Calculated properties

InAg3O2 (No. 64), under biaxial strain of -1.5% in the (100) plane, other dimensions fixed; GGA-PBEsol; mean distance to the closest neighbouring atom: 2.070 Å; shortest Ag nearest-neighbour distance: 2.029 Å; distance from silver to the furthest atom in its first coordination sphere: 2.056 Å
AgInClBr (No. 38), uniaxial ε_[100] = -1.5%, ε_⊥ = 0; rev-vdW-DF2; mean distance to the closest neighbouring atom: 2.778 Å; shortest Ag nearest-neighbour distance: 2.615 Å; distance from silver to the furthest atom in its first coordination sphere: 2.838 Å
Fe6PtNi (No. 123), under biaxial strain of -2.25% in the (110) plane, other dimensions fixed; GGA-PBEsol; mean distance to the closest neighbouring atom: 2.429 Å; shortest Ni nearest-neighbour distance: 2.404 Å; distance from nickel to the furthest atom in its first coordination sphere: 2.404 Å
HfZr2S5Se (P3m1), +2.25% shear strain between [1-100] and [11-20]; PBE+D3(BJ); mean distance to the closest neighbouring atom: 2.555 Å; shortest Hf nearest-neighbour distance: 2.535 Å; distance from hafnium to the furthest atom in its first coordination sphere: 2.555 Å
WSeTe (No. 186), uniaxial ε_[11-20] = +2%, ε_⊥ = 0; PBE+D3(BJ); mean distance to the closest neighbouring atom: 2.602 Å; shortest Se nearest-neighbour distance: 2.545 Å; distance from selenium to the furthest atom in its first coordination sphere: 2.557 Å
WMoN2 (Imm2), +1% uniaxial strain along [100], other dimensions held; r²SCAN; mean distance to the closest neighbouring atom: 2.169 Å; shortest Mo nearest-neighbour distance: 2.169 Å; distance from molybdenum to the furthest atom in its first coordination sphere: 2.222 Å
W2MoO9 (Cmmm), +1.6% biaxial strain in the (001) plane, other dimensions held; GGA-PBEsol; mean distance to the closest neighbouring atom: 1.913 Å; shortest Mo nearest-neighbour distance: 1.901 Å; distance from molybdenum to the furthest atom in its first coordination sphere: 1.922 Å
BaCdSb2 (No. 139), under biaxial strain of -4.5% in the (001) plane, other dimensions fixed; GGA-PBEsol; mean distance to the closest neighbouring atom: 3.042 Å; shortest Ba nearest-neighbour distance: 3.369 Å; distance from barium to the furthest atom in its first coordination sphere: 3.951 Å
Ge2Al2O5 (No. 164), with the lattice vectors of Ge2Ga2O5; rev-vdW-DF2; mean distance to the closest neighbouring atom: 2.110 Å; avg. NN distance at the Al site (3 neighbors): 1.889 Å
Y2Cr2O3S3 (No. 115), with the lattice vectors of Y2Ti2O3S3; GGA-PBEsol; mean distance to the closest neighbouring atom: 2.187 Å; avg. NN distance at the Cr site (5 neighbors): 2.091 Å
MnBr2 (manganous bromide) (No. 164), with the lattice vectors of CoBr2; rev-vdW-DF2; mean distance to the closest neighbouring atom: 2.636 Å; avg. NN distance at the Mn site (6 neighbors): 2.636 Å
TiTaSiGe (No. 8), +3.6% [001]/[010] shear strain; GGA-PBE; mean distance to the closest neighbouring atom: 2.588 Å; shortest Si nearest-neighbour distance: 2.550 Å; distance from silicon to the furthest atom in its first coordination sphere: 2.842 Å
FeCo2Pt2 (I4/mmm), on the lattice of FeCo2Ni2; GGA-PBE; mean distance to the closest neighbouring atom: 2.416 Å; avg. NN distance at the Pt site (12 neighbors): 2.594 Å
CsPbCl2Br perovskite (No. 123), under biaxial strain of +2.4% in the (100) plane, other dimensions fixed; GGA-PBE; mean distance to the closest neighbouring atom: 3.173 Å; shortest Cs nearest-neighbour distance: 4.104 Å; distance from cesium to the furthest atom in its first coordination sphere: 4.262 Å
WReO6 (P4/mmm), +2.4% shear strain between [001] and [100]; GGA-PBE; mean distance to the closest neighbouring atom: 1.899 Å; shortest O nearest-neighbour distance: 1.887 Å; distance from oxygen to the furthest atom in its first coordination sphere: 1.929 Å
WS2 (tungsten(IV) sulfide) (No. 194), under biaxial strain of +3.6% in the (0001) plane, other dimensions fixed; PBE+D3(BJ); mean distance to the closest neighbouring atom: 2.434 Å; shortest W nearest-neighbour distance: 2.434 Å; distance from tungsten to the furthest atom in its first coordination sphere: 2.434 Å